With rev-vdW-DF2, we obtain for the surface reaction Al(CH₃)₃(ads) + MoO₂I₂(ads) → Al(CH₃)₃I(ads) + MoO₂I(ads) on Mo(321) (remark: this method puts whole depositions too far uphill) a reaction energy at infinite separation of the adsorbed species of 1.32 eV.

With RPBE//rev-vdW-DF2, we obtain for the surface reaction cyclo[CH(O)CHCHCHCH](ads) → Cp(ads) + O(ads) on Ru(0001) (remark: not checked against measurements) a reaction energy at infinite separation of the adsorbed species of -1.37 eV.